Calculated properties

With r2SCAN, we obtain for the (11-20) surface of MgSc2SnO6 (R3) (ending in O over 2 O, from the bulk band edges) an ionisation energy of 7.65 eV.
With r2SCAN, we obtain for the Si_Ge–Al_Ge center in tetragonal germanium(IV) oxide a complex binding energy (energy released on pairing) for Al_Ge′ + Si_Ge^× -> (Al_Ge-Si_Ge)′ of 0.00 eV.
Calculations on the V_B–Be_B center in c-boron monoarsenide with HSE06 yield a charge-state transition level (0/−) referenced to the VBM of 0.44 eV, a charge-state transition level (0/−) under the CBM of 1.39 eV, a charge-state transition level (−/2−) referenced to the VBM of 1.05 eV, a charge-state transition level (−/2−) under the CBM of 0.78 eV, a charge-state transition level (2−/3−) referenced to the VBM of 1.54 eV and a charge-state transition level (2−/3−) under the CBM of 0.29 eV.
With r2SCAN, we obtain for the (010) surface of SrIrIn2 (Cmcm) (ending in Sr over 2 In) an isotropic part of the surface stress tensor (positive for tension) of 0.7 N/m.